α-cristobalite SiO2(101) with 4.9 single silanols per nm², band of the O-H stretch of weakly hydrogen-bonded OH bonded to Si (the lower in wavenumber of 2 such; one mode per cell) at the reacting site after the step Hf-O-H* + AlMe3 → Hf-O-AlMe2* + CH4 (earlier: HfCl4 binds at O-H and loses Cl as HCl, then H2O replaces the grafted group's Cl with OH, releasing HCl (three times)), 1.6 nm² cell by GGA-PBEsol (remark: not checked against measurements; the product may have lower forms) → IR intensity per cell with the field normal to the surface 230 km/mol